- tetragonal RuNi4Al5(110) slab (space group No. 123), 8.3 Å film: r2SCAN surface formation energy 1.86 J/m^2
- tetragonal Hf2Zr3C2N3(001) slab (space group No. 139), 11.4 Å film: HSEsol calculated band gap 0.00 eV
- orthorhombic K2Ag2GeS4(001) slab (space group No. 70), 20.7 Å film: HSE12s electron affinity (EA) 2.49 eV
- trigonal NaSrLaBr6 (space group No. 143), neutral H interstitial defect, 27-atom cell, from the pure elements: HSE06 formation enthalpy 2.36 eV
- hexagonal MgLaAg2 (space group No. 194): WC (remark: doubtful: it includes the strain energy of another functional's geometry) ΔEf -0.27 eV atom⁻¹
- rhombohedral Sc2AsO (space group No. 166), Ge dopant on an As site, 1 in 7: PBEsol DOS within ~0.4 eV of EF 0.432 states/eV per atom
- monoclinic Zr2Ir2AlGa3 (space group No. 8): PBEsol volume 16.5 Å³ per atom
- rhombohedral NaMo6Se8 (space group No. 148): HSE06 DOS within ~0.4 eV of EF 0.348 states/eV per atom
- tetragonal Ti2ZnGa (space group No. 123), Li dopant on a Ga site, 1 in 8: r2SCAN DOS within ~0.4 eV of EF 0.833 states/eV per atom
- rhombohedral Na2SrSnI6 (space group No. 146), neutral Sr monovacancy, 40-atom cell: HSE06 calculated widest gap in the density of states around EF 2.891 eV, total magnetization of the cell 2 Bohr magnetons, largest single-site spin moment (m_max) 0.154 Bohr magnetons
- trigonal CeH2P2O6 (space group No. 164), 2D form, 3 layers: TM ionization potential 6.68 eV
- tetragonal Mg4ZrZn5 (space group No. 123): r²SCAN+D3(BJ) (remark: doubtful: it includes the strain energy of another functional's geometry) ΔEf -0.14 eV atom⁻¹
- rhombohedral Ca4Ag2ZnGa(11-20) slab (space group No. 166), 5.1 Å film: GAM DOS within ~0.2 eV of EF 0.845 states/eV per atom
- Zr2Se (space group P63/mmc), (11-20) surface, 3.5 Å film: PBEsol surface formation energy 1.52 J/m^2
- orthorhombic MnAl(100) slab (space group No. 51), 14.9 Å film: HSE06 magnetization M 1.71 μB/atom
- monoclinic NiAg2Cu3Ir (space group No. 8): BLYP DOS within ~0.4 eV of EF 0.908 states/eV per atom
- orthorhombic Ta2Au(100) slab (space group No. 69), 9.1 Å film: r²SCAN+D3(BJ)-ATM+SOC DOS within ~0.2 eV of EF 0.922 states/eV per atom
- orthorhombic CaPt2GaSi (space group No. 67), Zn dopant on a Pt site (5-fold site), 1 in 12: r²SCAN-L (remark: doubtful: the cells may differ in a second way, such as a distortion that only some of them made, so their differences needn't come from the stated change) DOS within ~0.4 eV of EF 0.424 states/eV per atom
- rhombohedral TiV2NiSi2 (space group No. 166), neutral Ti monovacancy, 24-atom cell, from the pure elements: PBEsol formation enthalpy 3.93 eV
- orthorhombic Ge3Sn2Pb3 (space group No. 42): AM05 DOS within ~0.4 eV of EF 0.201 states/eV per atom
- LaIBr (space group P21/m): r²SCAN+D3(BJ)-ATM DOS within ~0.4 eV of EF 0.655 states/eV per atom
- Fr2NaFeCl6 (space group Fm-3m), (110) surface, 7.3 Å film: PBEsol electron affinity (EA) 5.24 eV
- monoclinic In4AlP2Sb3 (space group No. 8): SevenNet-l3i5 (machine-learned potential) G_Hill 20.53 GPa, E_VRH 53.69 GPa, Poisson's ratio (Voigt–Reuss–Hill average) 0.308, empirical Vickers hardness estimate 3.100 GPa, aggregate compressional wave velocity VP 3.874 km/s, S-wave velocity of the polycrystalline material 2.042 km/s
- monoclinic CoMnS3 (space group No. 11): PBEsol a-axis lattice constant 5.833 Å, lattice parameter b 3.264 Å, lattice parameter c 7.787 Å, crystallographic density Dx 4.852 g/cm³, mean nearest-neighbor separation 2.224 Å, cell angle beta (conventional cell) 104.1 deg
- orthorhombic ScPtGaAl(010) slab (space group No. 36), 9.7 Å film: optB88-vdW DOS within ~0.2 eV of EF 0.589 states/eV per atom
- monoclinic Al3AsSb2 (space group No. 6), Mg dopant on an Al site (site 4 of 6), 1 in 12: HSE06 calculated widest gap in the density of states around EF 1.211 eV, calculated occupied-unoccupied gap 0.000 eV
- Sc2S3 (space group P-3m1), sheet, 1 layer: HSE06+D3 ionization potential 7.76 eV
- orthorhombic Pd3Au3Cu2(100) slab (space group No. 71), 7.8 Å film: PBEsol WF 5.17 eV
- Hf2Nb2VC5 (space group R-3m), neutral C vacancy (next to 6 Hf), 40-atom cell: r²SCAN+SOC DOS within ~0.4 eV of EF 0.364 states/eV per atom
- orthorhombic Mg3Zn5S3O2SeTe2 (space group No. 25): HSE06 (remark: doubtful: it includes the strain energy of another functional's geometry) ΔH_mix relative to Zn8S3O2SeTe2 (Pmm2) and Mg8S3O2SeTe2 (Pmm2) -23.22 meV per atom
- trigonal Ti2V5W5 (space group No. 156), Mn dopant on a vanadium site (next to 2 Ti, 3 V and 9 W), 1 in 15: WC (remark: doubtful: it includes the strain energy of another functional's geometry) energy of substitution -0.20 eV
- tetragonal TiWCo3Al3 (space group No. 115), Ni dopant on a Co site (next to 4 Al, 4 Co and 4 W), 1 in 12: PBEsol (remark: doubtful: the cells may be in different spin or electronic states, so their differences needn't come from the stated change) DOS within ~0.4 eV of EF 0.931 states/eV per atom, degree of spin polarisation around EF 0.42 %, total magnetization of the cell 1.667 Bohr magnetons, largest single-site spin moment (m_max) 0.934 Bohr magnetons